Calculated properties

Mo2AlN in P-6m2 was studied in rMS-RPBEl (remark: doubtful: it includes the strain energy of another functional's geometry), where its enthalpy of formation equals -0.18 eV per atom. cubic NaCaSb in F4̄3m was studied in LDA, where its computed bandgap energy equals 1.62 eV. Within MS-PBEl, hexagonal TaMoC₂ in P6̄m2 (SL with (m, n) = (2, 2)) (remark: doubtful: it includes the strain energy of another functional's geometry) is found to have an enthalpy of formation of -0.13 eV per atom. tetragonal CaIrPtGe₂ in P4/nmm was studied in PBEsol, where its V/N equals 18.1 Å3/atom. Within r2SCAN, rhombohedral TiTaRuCo₃ in R3m is found to have a V/N of 12.9 Å3/atom. Pb2CdHgS3Se in R3m (2 + 2 superlattice) was studied in r2SCAN, where its V/N equals 24.2 Å3/atom. Within HSE06, A15 Mo3Si in Pm-3n is found to have an enthalpy of formation of -0.34 eV per atom. Experiment gives it a formation enthalpy of -27.82 kcal/mol (298 K). Within optPBE-vdW, TaNbCo in P4/mbm (1 + 1 superlattice) (remark: doubtful: it includes the strain energy of another functional's geometry) is found to have an enthalpy of formation of -0.22 eV per atom. AgCuAl2Se2Te2 in C2 was studied in r2SCAN, where its computed bandgap energy equals 1.34 eV. monoclinic Ir₃NiAu in P2/m (SL with (m, n) = (1, 1)) was studied in PBEsol (remark: doubtful: two programs disagree under PBEsol), where its net magnetic moment μ equals 0.06 Bohr magnetons per atom. Within PBEsol+SOC, RuCoCuAl in P4mm is found to have a net magnetic moment μ of 0.39 Bohr magnetons per atom. Within HSE06, monoclinic Sr₂CaMgCd₂Sb₂As₂ in Cm is found to have an enthalpy of formation of -0.88 eV per atom.